near-interfacial V_O in an amorphous Al₂O₃/InGaZnO₄ bilayer, both layers amorphous, 2.4 Å into the amorphous InGaZnO4 from interface 1, total charge 0, reaction: the O vacancy + H2 → 2 H on its cations by HISS (remark: one path at one site in one model; the reactants have a lower arrangement; not checked against measurements) → E_a,fwd 0.08 eV, ΔE_rxn -1.62 eV
gas-phase ion-pair formation e⁻ + ZrCl4(SMe2) → ZrCl3(SMe2)⁺ + Cl⁻ + e⁻ by r2SCAN-D4//ωB97X-D3(BJ) (remark: not checked against measurements) → 0 K thermochemical limit for the reaction 7.24 eV
alpha-quartz SiO2 in P3221, Au on Si's site, charge -2, spin 1/2, about C1 symmetry, nucleus: O with 1 Si at 1.56 Å and 1 Au at 2.22 Å, 2.22 Å from the atom with the most spin by r2SCAN on HSE06 geometries → Voronoi spin population of the atom 0.165 electrons
bond-breaking step that turns adsorbed C₂H₂ into adsorbed CHC plus hydrogen adatom on Al/Rh-terminated RhAl(110) by harmonic transition-state theory on rev-vdW-DF2 (remark: this method missed its lab check on barriers) → log₁₀ of the forward rate constant k_f (s⁻¹) at 200 °C -0.3, log₁₀ of the forward rate constant k_f (s⁻¹) at 300 °C 2.3, log₁₀ of the forward rate constant k_f (s⁻¹) at 400 °C 4.1, lg(k_rev/s⁻¹) at 300 °C, site-normalised, unit coverages 4.6, log10 of the reactive sticking coefficient at 300 °C 0.0